DFT results

formula & symmetry & case & method & remark & result \\
\hline
In-Ga-Zn oxide (amorphous, 1:1:2 metal atomic ratio) & - & O atom (bonded to 2 Ga and 2 Zn; 3.73 Å from the defect) at interstitial H (charge -1; as a hydroxyl; nearest metals Zn at 2.5 Å, Zn at 2.6 Å, Ga at 2.9 Å, In at 3.4 Å and Ga at 3.5 Å) & r2SCAN & not checked against measurements; a learned potential made the glass; metals trap two of the electrons, and in HSE06 such forms are almost never as stable as charge +1; without the cell's charged background, about 0.2 eV higher per unit of positive charge; with the core hole its sign may differ & initial-state chemical shift of the O 1s binding energy from its mean in the defect-free film 1.40 eV; O 1s BE shift (initial state only, same atom, defective minus pristine) 0.04 eV \\
reaction Ir(MeCp)(cod)* → Ir(MeCp)* + cod* on Ir(111) & - & cod: 1,5-cyclooctadiene & RPBE//rev-vdW-DF2 & DFT didn't follow the whole path & apparent activation energy relative to the gas-phase reactant 2.62 eV \\
model SiOCH: methylated a-SiO$_{2}$, 2.8 Si-CH$_{3}$ nm⁻², 1.4 OH nm⁻² & - & bis(ethylcyclopentadienyl)ruthenium adsorbed on a full inhibitor layer of methanesulfonic acid (bound by MeSO3H + OH* → CH3SO3* + H2O; 0.7 per nm²), 1.45 nm² cell, gas at 10 Pa & transition-state theory on rev-vdW-DF2//r²SCAN+rVV10 & not checked against measurements; one patch of a glass that a learned potential made; the slab may have a lower form; with estimated vibrations & log10 of the fractional coverage of physisorbed or chemisorbed intact molecules in equilibrium with the gas at 250 °C, not counting reactions -9.5 \\
Ga-substituted polar orthorhombic Hf$_{0.5}$Zr$_{0.5}$O$_{2}$ with Ga on 6.25% of cation sites and 1.56% of the O sites vacant to compensate it & - & (111) film at -1% biaxial strain, one quasi-random Hf15Zr15Ga2O63 cell, uniform polarization reversal with the polar and spacer layers swapping roles & LDA & not checked against measurements & barrier height for polarization switching 33.9 meV per formula unit; relative energy of the reversed state (initial state = 0, dopants not redistributed) 20.5 meV per formula unit; c-axis spontaneous polarization, half the polarization change on switching 47.0 μC/cm² \\
Si(OEt)4 adsorbed on bare Ge(100), with buckled dimers (p(2×2)) & - & coverage 0.78 per nm², intact & rev-vdW-DF2//r²SCAN+rVV10 & the same calculation in r2SCAN+rVV10 missed its lab check & E$_{ads}$ (negative for stable adsorption) -1.06 eV \\
glassy InGaZnO$_{4}$ & - & In atom (bonded to 6 O at 2.09 to 2.51 Å), defect-free, quenched sample 8 & LAK on r²SCAN geometries & such values missed their lab check, which had only other elements; a learned potential made the glass & C_Q(¹¹⁵In) -269 MHz \\
monoclinic hafnium dioxide & P2$_{1}$/c, No. 14 & substitutional tantalum impurity at the hafnium site ($\mathrm{Ta_{Hf}}$), charge -1, spin 1, about C1 symmetry, nucleus: O with 3 Hf at 2.12 to 2.21 Å and 1 Ta at 2.24 Å, 2.24 Å from the atom with the most spin & DD-PBE0 on HSE06 geometries & - & ¹⁷O Fermi contact term 1.91 MHz; anisotropic part b of the ¹⁷O hyperfine interaction (A∥ = a$_{iso}$ + 2b) 1.17 MHz; C$_{Q}$(¹⁷O) -1.22 MHz; Voronoi spin population of the atom 0.054 electrons \\
bare rutile TiO2(110) & - & surface Ti atom (bonded to 5 O, and to N of the adsorbate; 1.1 Å below the adsorbate-free surface's top heavy atom) beside the adsorbed product of the step Hf(NMe2)4 → Hf(NMe2)3* + NMe2*, coverage 0.87 per nm² & r²SCAN ΔSCF on r²SCAN+rVV10 geometries & its lab check passed, but had no case like this; the product may have lower forms; less sure, as electrons probably drifted into a level that the hole pulls down; less sure for a transition metal in a compound & Ti 2p3/2 BE shift from the substrate signal -0.05 eV; core-hole screening contribution to the Ti 2p3/2 BE shift relative to the substrate signal -0.21 eV \\
amorphous In-Zn oxide (In:Zn = 1:3) & - & O atom (bonded to 1 In and 3 Zn; 2.58 Å from the defect) at interstitial H (charge -1; as H on metal; nearest metals Zn at 1.8 Å, Zn at 1.9 Å, In at 2.1 Å, Zn at 2.9 Å and Zn at 3.0 Å) & r2SCAN & such values missed their lab check; a learned potential made the glass; usually not the lowest form at this charge & ¹⁷O C_Q 3.13 MHz; asymmetry parameter of the nuclear quadrupole interaction 0.33 \\
In-Ga-Zn oxide (amorphous, 3:1:1 metal atomic ratio) & - & O atom (bonded to 2 In and 1 Zn at 1.92 to 2.15 Å), defect-free, quenched sample 1 & r²SCAN with semicore states & such values missed their lab check; a learned potential made the glass & ¹⁷O C_Q 4.92 MHz \\
third transition state in the aqueous cleavage of the Si-O bond of SiF3-OGe(OH)3 (a cluster model of SiGe's oxide) by acid hydrolysis with H3O⁺ & - & 3 further explicit waters, etchant at 1 mol/L, associative path; at this point: H transfer & ωB97M-V/SMD//B3LYP-D4 & - & Wiberg bond index of the Si–O bond to the leaving group 0.46; central Si atomic charge (IAO) 2.04 e; intrinsic atomic orbital (IAO) charge of the departing oxygen -0.86 e \\
gaseous OsCl3⁻ & - & quintet, anion of: osmium trichloride & ωB97X-D3(BJ) & - & Os–Cl distance (center to ligand) 2.337 Å; ∠Cl–Os–Cl 120 deg \\